DFT results

According to MS2, GeSn (space group Fmmm) has a density of states within about 0.2 eV of the Fermi energy of 0.361 states/eV per atom. At the r2SCAN level, AgCuIn2 (space group Pmm2) (pressure: 16 GPa) shows a density of states within about 0.2 eV of the Fermi energy of 0.225 states/eV per atom and a mean Fermi speed of 10.17 10⁵ m/s. At the r2SCAN level, ScBi2FeO6 (space group C2/m) shows a density of states within about 0.2 eV of the Fermi energy of 0.085 states/eV per atom, a spin polarisation near the Fermi level of 25.52 % and a maximum site-projected spin moment of 4.096 μB. At the LDA level, NbP2Ta (space group Pmm2) (-3% isotropic strain within the (001) plane) (remark: doubtful) shows a density of states within about 0.2 eV of the Fermi energy of 0.137 states/eV per atom.